Computed values

r²SCAN predicts that cubic double perovskite Ba$_2$MgOsO$_6$ has an energy release (−ΔE) on reactive uptake of CO$_2$ of 1.25 eV per molecule and a first-step gravimetric CO$_2$ capacity of 15.0 %.
r²SCAN gives Na$_3$BiCdO$_5$ (P$\bar{1}$, triclinic) (species: CO2) an energy release (−ΔE) on reactive uptake of CO$_2$ of 1.51 eV per molecule and a first-step gravimetric CO$_2$ capacity of 4.7 %.
r²SCAN predicts that Ba2LuOsO6 (Fm-3m) has an energy release (−ΔE) on reactive uptake of CO$_2$ of 1.35 eV per molecule and a first-step gravimetric CO$_2$ capacity of 9.0 %.
r²SCAN+U predicts that BaNi$_4$O$_8$ (R$\bar{3}$m, rhombohedral) (species: CO2, start: crystal) (remark: the crystal is unstable) has an energy release (−ΔE) on reactive uptake of CO$_2$ of 2.13 eV per molecule.
r²SCAN predicts that double perovskite Ba$_2$InNbO$_6$ has an energy release (−ΔE) on reactive uptake of CO$_2$ of 1.49 eV per molecule and a first-step gravimetric CO$_2$ capacity of 5.7 %.
a search for the first reaction (r²SCAN), in part estimated by learned potentials predicts that Sr$_2$GdOsO$_6$ (C2/m, monoclinic) (remark: the crystal is unstable) has an energy release (−ΔE) on reactive uptake of CO$_2$ of 1.83 eV per molecule.